Calculated properties

crystal, space group, measured, method, remark, E_form [eV per atom]
CuNi2Zr, I-4m2, -, DFT-PBEsol, -, -0.34
BaPtAlSn2, Imm2, -, DFT-r2SCAN, -, -0.74
Ca2Li3Ga, Cm, -, BEEF-vdW, -, -0.15
Hg2MgSSe2, P3m1, -, DFT-HSE06, doubtful: it includes the strain energy of another functional's geometry, -0.48
GaNaSe2, R-3m, -, MS2, doubtful: it includes the strain energy of another functional's geometry, -0.79
RuAuO3, Pmmm, -, r2SCAN+rVV10, -, -0.69
LiNaKP, R3m, -, MACE-MPA-0 (machine-learned potential), -, -0.38
NiNb, P4/mmm, NiNb (phase not stated): formation enthalpy -45.2 kJ/mol, PET-OMat-S (machine-learned potential), -, -0.14